Within LDA, Ba-site Zr (Zr_Ba) in cubic BaSi2 (space group P4_332, No. 212) (1 out of 8) (remark: doubtful: it includes the strain energy of another functional's geometry) is found to have a substitution energy of 1.96 eV.
Within r2SCAN+SOC, Nb-site Ta (Ta_Nb) in cubic Nb3Ru (space group Pm-3n, No. 223) (1 out of 24) (remark: doubtful: it includes the strain energy of another functional's geometry) is found to have a substitution energy of -0.10 eV.
Within MACE-MPA-0 (machine-learned potential), As-site Se (Se_As) (next to 2 Al and 2 B) in tetragonal AlBAs2 (space group P-4m2, No. 115) (1 out of 16) is found to have a substitution energy of -0.17 eV.
Sn substituting for In in Mg2Rh3In (space group P4/mmm) (1 in 4) was studied in PBEsol, where its substitution energy equals -0.59 eV.